DFT results

harmonic transition-state theory on r2SCAN+rVV10//rev-vdW-DF2 gives the elementary step RhCl(PF₃)₂* → Rh(PF₃)₂* + Cl* on Cl-covered Rh(111) with 2.5 preadsorbed Cl atoms per nm² (1.57 nm² surface supercell) (remark: the same calculation in rev-vdW-DF2 missed its lab check on clean surfaces' barriers; the slab's lower magnetic state isn't used; may be too fast, as any rise to the separated fragments isn't counted) a log10 of the reaction probability per collision from the gas (300 °C, if the layer doesn't block it) of 0.0.
harmonic transition-state theory on r2SCAN+rVV10//rev-vdW-DF2 gives the reaction BH3* → BH2* + H* on Mo(110) precovered with 10.7 F per nm² (1.12 nm² cell) (remark: the same calculation in rev-vdW-DF2 missed its lab check on clean surfaces' barriers; the layer has a lower arrangement that the search missed; the layer rearranges into a higher form than its reference, and a lower one may exist; any barrier to entering the layer is left out) a log10 of the reaction probability per collision from the gas (300 °C, if the layer doesn't block it) of 0.0.
harmonic transition-state theory on optB88-vdW//rev-vdW-DF2 gives the reaction Ru(acac)2(CO)2* → Ru(acac)(CO)2* + acac* on Ru(0001) precovered with 7.5 H per nm² (1.59 nm² cell, acac: acetylacetonate) (remark: the same calculation in rev-vdW-DF2 missed its lab check on clean surfaces' barriers; any barrier to entering the layer is left out; the saddle is mainly another motion than the bond's breaking; may be too fast, as any rise to the separated fragments isn't counted) a log10 of the reaction probability per collision from the gas (300 °C, if the layer doesn't block it) of 0.0.